{"formula": "HBr adsorbed on 4H-SiC(000-1), with one H on each top C atom", "case": "coverage 1.02 per nm², intact", "xc": "HSE06-D3//r2SCAN+rVV10", "remark": "not checked against measurements", "adsorption energy (negative if bound) [eV]": -0.24}
{"formula": "Mo(N(CH3)2)4 adsorbed on Mo(321) precovered with 10.8 NH per nm²", "case": "1.67 nm² cell", "xc": "rev-vdW-DF2", "remark": "this method missed its lab check on clean surfaces", "adsorption energy (negative if bound) [eV]": -0.67}
{"formula": "ZrCp(NMe2)3 adsorbed on hydroxylated β-Ga2O3(010), with 5.8 terminal OH and 5.8 bridging OH per nm²", "case": "coverage 0.73 per nm², intact", "xc": "r2SCAN+rVV10", "remark": "not checked against measurements", "adsorption energy (negative if bound) [eV]": -1.28}
{"formula": "CO adsorbate on RuSi(110) in the CsCl structure, terminated by both Ru and Si, carrying 12.3 preadsorbed O per nm²", "case": "0.97 nm² cell", "xc": "rev-vdW-DF2", "remark": "this method missed its lab check on clean surfaces; the surface itself rearranges; the layer rearranges into a lower form than its reference; the search may have missed a lower arrangement of the layer; may include a further rebuilding of the surface", "adsorption energy (negative if bound) [eV]": -0.91, "change in adsorption energy from the clean surface (positive if weaker) [eV]": 0.86}